{"formula": "In7PAs6", "sg": "R3, No. 146", "case": "Zn-on-In substitution (site 1 of 3), 1 in 14", "xc": "r2SCAN+rVV10", "remark": "doubtful: it includes the strain energy of another functional's geometry", "energy of substitution [eV]": 0.8}
{"formula": "Mg3Zn2O5", "sg": "Immm", "case": "As substituting for O (site 1 of 3), 20% As", "xc": "WC", "remark": "doubtful", "net magnetic moment of the simulation cell (spin only) [μ_B]": 0.111, "largest local magnetic moment (spin contribution) [μ_B]": 0.092}
{"formula": "MoRu3", "sg": "P63/mmc, No. 194", "xc": "PW91", "density of states N(E) averaged over approximately EF ± 0.4 eV [states/eV per atom]": 0.947}
{"formula": "W2MoGe2Si4", "sg": "Cm", "case": "neutral Si vacancy (next to 2 Ge, 3 Si and 5 W), 27-atom cell", "xc": "PBEsol", "average outward breathing displacement of the defect's nearest neighbours [Å]": -0.031, "maximum host-atom displacement Δr_max [Å]": 0.144}
{"formula": "ThCoSi3", "sg": "I4mm, No. 107", "xc": "r2SCAN", "a [Å]": 4.159, "c [Å]": 9.437}
{"formula": "Mg2CdO3", "sg": "P-3m1, No. 164", "case": "(10-10)-oriented surface, 5.4 Å film", "xc": "PBE", "mean NN distance [Å]": 1.966, "film thickness measured between the outermost atomic centers [Å]": 4.002, "minimum nearest-neighbour distance [Å]": 1.882}
{"formula": "Ti2Ag", "sg": "I4/mmm, No. 139", "xc": "PET-OMat-S (machine-learned potential)", "volume [Å³ per atom]": 17}
{"formula": "CuPt-ordered Ga2PAs", "case": "(11-20)-oriented surface, 3.9 Å film", "xc": "PBEsol+D3", "electron affinity (EA) [eV]": 3.8}